Calculated properties

transition-state theory on optB88-vdW//r2SCAN+rVV10 run on bare Ru(0001), reaction [C5H6O2]H* + Hf(OtBu)4 → [C5H6O2]Hf(OtBu)3* + tBuOH (Hf(OtBu)4 = tetrakis(tert-butoxo)hafnium) at a full inhibitor layer of acetylacetone (enol) (bound by Hacac → C5H7O2* + ½ H2; 2.5 per nm²), 1.57 nm² cell, gas at 10 Pa (remark: not checked against measurements; with estimated vibrations) finished: log₁₀ of the net reaction rate per surface site (s⁻¹) at 150 °C, side reactions ignored = -4.3, log₁₀ of the net reaction rate per surface site (s⁻¹) at 250 °C, side reactions ignored = -4.2, log₁₀ of the net reaction rate per surface site (s⁻¹) at 350 °C, side reactions ignored = -4.2
transition-state theory on HSE06-D3(BJ)//r2SCAN+rVV10 run on W native oxide, modeled as a-WO3 with 4.1 OH/nm², reaction butanal → C4H7O* + H* (as an enolate), 1.46 nm² cell, gas at 10 Pa (remark: r2SCAN+rVV10 missed its lab check on sticking probabilities; a lower path may exist; one patch of a glass that a learned potential made; the product can fall back, so it assumes a further step that takes 1 s; with estimated vibrations) finished: log₁₀ of the net reaction rate per surface site (s⁻¹) at 150 °C, side reactions ignored = -13.9, log₁₀ of the net reaction rate per surface site (s⁻¹) at 250 °C, side reactions ignored = -14.1, log₁₀ of the net reaction rate per surface site (s⁻¹) at 350 °C, side reactions ignored = -14.2, log₁₀ of the net reaction rate per surface site (s⁻¹) at 450 °C, side reactions ignored = -14.2
transition-state theory on rev-vdW-DF2//r2SCAN+rVV10 run on methylated amorphous SiO2 (a model of SiOCH), with 2.8 Si-CH3 and 1.4 OH per nm², reaction O-H* + SiMe(NMe2)3 → O-SiMe(NMe2)2* + HNMe2 (SiMe(NMe2)3 = tris(dimethylamino)(methyl)silane), 1.45 nm² cell, gas at 10 Pa (remark: this method missed its lab check on sticking probabilities; one patch of a glass that a learned potential made; the slab may have a lower form) finished: log₁₀ of the net reaction rate per surface site (s⁻¹) at 150 °C, side reactions ignored = -2.4, log₁₀ of the net reaction rate per surface site (s⁻¹) at 250 °C, side reactions ignored = -2.7, log₁₀ of the net reaction rate per surface site (s⁻¹) at 350 °C, side reactions ignored = -2.9, log₁₀ of the net reaction rate per surface site (s⁻¹) at 450 °C, side reactions ignored = -3.0
transition-state theory on optB88-vdW//r2SCAN+rVV10 run on a-Al2O3 (7.2 OH/nm²), reaction Mo(MeCp)(CO)2(NO) → Mo(MeCp)(CO)(NO)* + CO (Mo(MeCp)(CO)2(NO) = dicarbonyl(methylcyclopentadienyl)(nitrosyl)molybdenum) at a full inhibitor layer of (dimethylamino)trimethylsilane (bound by SiMe3(NMe2) + H* → SiC3H9* + C2H7N; 2.7 per nm²), 1.11 nm² cell, gas at 10 Pa (remark: not checked against measurements; an unconfirmed saddle; one patch of a glass that a learned potential made; the slab has a lower form; with estimated vibrations) finished: log₁₀ of the net reaction rate per surface site (s⁻¹) at 150 °C, side reactions ignored = -24.0, log₁₀ of the net reaction rate per surface site (s⁻¹) at 250 °C, side reactions ignored = -19.9, log₁₀ of the net reaction rate per surface site (s⁻¹) at 350 °C, side reactions ignored = -17.1
transition-state theory on optB88-vdW//r2SCAN+rVV10 run on amorphous Si3N4 with 4.3×10¹⁴ cm⁻² NH2 and 4.3×10¹⁴ cm⁻² NH, reaction N-H* + HfCp(NMe2)3 → N-Hf(C5H5)(NMe2)2* + HNMe2 (HfCp(NMe2)3 = (cyclopentadienyl)tris(dimethylamido)hafnium) at a full inhibitor layer of methanesulfonic acid (bound by MeSO3H + NH2* → CH3SO3* + NH3; 3.4 per nm²), 1.16 nm² cell, gas at 10 Pa (remark: not checked against measurements; a spectator ligand has slipped on or left its metal; from a constrained structure, not a true saddle; its edge-sharing tetrahedra may be unusually reactive; one patch of a glass that a learned potential made; the slab has a lower form; with estimated vibrations) finished: log₁₀ of the net reaction rate per surface site (s⁻¹) at 150 °C, side reactions ignored = -23.6, log₁₀ of the net reaction rate per surface site (s⁻¹) at 250 °C, side reactions ignored = -19.9, log₁₀ of the net reaction rate per surface site (s⁻¹) at 350 °C, side reactions ignored = -17.4
transition-state theory on r2SCAN+rVV10 run on clean (100) surface of TiN, reaction [C4H9S]* + ZrCl4 → Cl* + [C4H9S]ZrCl3* at a full inhibitor layer of butanethiol (bound by BuSH → C4H9S* + ½ H2; 5.6 per nm²), less one molecule per cell,, 1.78 nm² cell, gas at 10 Pa (remark: not checked against measurements; from a constrained structure, not a true saddle; in the adsorbed product the ligand only bridges to the surface; its electronic state is in doubt; other bonds change too; the reference layer relaxed to a lower form; with estimated vibrations) finished: log₁₀ of the net reaction rate per surface site (s⁻¹) at 150 °C, side reactions ignored = -10.0, log₁₀ of the net reaction rate per surface site (s⁻¹) at 250 °C, side reactions ignored = -8.4, log₁₀ of the net reaction rate per surface site (s⁻¹) at 350 °C, side reactions ignored = -7.2
transition-state theory on HSE06-D3(BJ)//r2SCAN+rVV10 run on amorphous HfO2 with 6.7 OH per nm², reaction Hf(NMe2)4 → HfC8H24N4(H)* (in which the surface's O-H bond parts, with what it took from the surface in brackets; Hf(NMe2)4 = tetrakis(dimethylamido)hafnium) at a full inhibitor layer of hexafluoroacetylacetone (enol) (bound by Hhfac + OH* → C5HO2F6* + H2O; 2.5 per nm²), 1.19 nm² cell, gas at 10 Pa (remark: not checked against measurements; an unconfirmed saddle; one patch of a glass that a learned potential made; other bonds change too; the product can fall back, so it assumes a further step that takes 1 s; with estimated vibrations) finished: log₁₀ of the net reaction rate per surface site (s⁻¹) at 150 °C, side reactions ignored = -22.8, log₁₀ of the net reaction rate per surface site (s⁻¹) at 250 °C, side reactions ignored = -22.4, log₁₀ of the net reaction rate per surface site (s⁻¹) at 350 °C, side reactions ignored = -22.2
transition-state theory on rev-vdW-DF2//r2SCAN+rVV10 run on a-Ta2O5 (4.7 OH/nm²), reaction aniline → NHPh* + H* (by N-H scission), 1.27 nm² cell, gas at 10 Pa (remark: this method missed its lab check on sticking probabilities; one patch of a glass that a learned potential made; the product can fall back, so it assumes a further step that takes 1 s; the slab has a lower form; with estimated vibrations) finished: log₁₀ of the net reaction rate per surface site (s⁻¹) at 150 °C, side reactions ignored = -10.5, log₁₀ of the net reaction rate per surface site (s⁻¹) at 250 °C, side reactions ignored = -10.5, log₁₀ of the net reaction rate per surface site (s⁻¹) at 350 °C, side reactions ignored = -11.1, log₁₀ of the net reaction rate per surface site (s⁻¹) at 450 °C, side reactions ignored = -11.5
transition-state theory on optB88-vdW//r2SCAN+rVV10 run on bare W(110) surface, reaction [C5H4N]* + Ru(tmm)(CO)3 → [C5H4N]Ru(tmm)(CO)2* + CO (Ru(tmm)(CO)3 = tricarbonyl(trimethylenemethane)ruthenium) at a full inhibitor layer of pyridine (bound by pyridine → C5H4N* + ½ H2; 4.7 per nm²), less one molecule per cell,, 1.48 nm² cell, gas at 10 Pa (remark: not checked against measurements; a structure isn't fully relaxed; an upper limit; from a constrained structure, not a true saddle; the final products' energy is unknown; the true top may be higher; with estimated vibrations) finished: log₁₀ of the net reaction rate per surface site (s⁻¹) at 150 °C, side reactions ignored = -8.9, log₁₀ of the net reaction rate per surface site (s⁻¹) at 250 °C, side reactions ignored = -7.9, log₁₀ of the net reaction rate per surface site (s⁻¹) at 350 °C, side reactions ignored = -7.1
transition-state theory on optB88-vdW//r2SCAN+rVV10 run on bare Mo(110) surface, reaction Mo(CO)6 → Mo(CO)5* + CO* at a full inhibitor layer of butanethiol (bound by BuSH → C4H9S* + ½ H2; 5.9 per nm²), less one molecule per cell,, 1.54 nm² cell, gas at 10 Pa (remark: not checked against measurements; a higher saddle may lie on the way; from a constrained structure, not a true saddle; the inhibitors move aside, over an unknown barrier; the product can fall back, so it assumes a further step that takes 1 s; with estimated vibrations) finished: log₁₀ of the net reaction rate per surface site (s⁻¹) at 150 °C, side reactions ignored = 0.2, log₁₀ of the net reaction rate per surface site (s⁻¹) at 250 °C, side reactions ignored = -2.8, log₁₀ of the net reaction rate per surface site (s⁻¹) at 350 °C, side reactions ignored = -4.8
transition-state theory on rev-vdW-DF2//r2SCAN+rVV10 run on Cu2O(100) with 5.6 bridging OH/nm² (model of native copper oxide), reaction [C5H7O2]* + Hf(NMe2)4 → NMe2* + [C5H7O2]Hf(NMe2)3* (Hf(NMe2)4 = tetrakis(dimethylamido)hafnium) at a full inhibitor layer of acetylacetone (enol) (bound by Hacac + OH* → C5H7O2* + H2O; 2.8 per nm²), 1.43 nm² cell, gas at 10 Pa (remark: not checked against measurements; a surface atom is drawn up, over an unknown barrier; from a constrained structure, not a true saddle; in the adsorbed product the ligand only bridges to the surface; the product can fall back, so it assumes a further step that takes 1 s; with estimated vibrations) finished: log₁₀ of the net reaction rate per surface site (s⁻¹) at 150 °C, side reactions ignored = -22.9, log₁₀ of the net reaction rate per surface site (s⁻¹) at 250 °C, side reactions ignored = -21.1, log₁₀ of the net reaction rate per surface site (s⁻¹) at 350 °C, side reactions ignored = -20.6
transition-state theory on r2SCAN+rVV10 run on H/Si(110) (1 H on each first-layer Si), reaction PH2(tBu) → PH(tBu)* + H* (opening one of the surface's Si-Si bonds; PH2(tBu) = (tert-butyl)phosphine), 1.25 nm² cell, gas at 10 Pa (remark: this method missed its lab check on sticking probabilities; the product can fall back, so it assumes a further step that takes 1 s) finished: log₁₀ of the net reaction rate per surface site (s⁻¹) at 150 °C, side reactions ignored = -15.9, log₁₀ of the net reaction rate per surface site (s⁻¹) at 250 °C, side reactions ignored = -14.8, log₁₀ of the net reaction rate per surface site (s⁻¹) at 350 °C, side reactions ignored = -14.5, log₁₀ of the net reaction rate per surface site (s⁻¹) at 450 °C, side reactions ignored = -14.2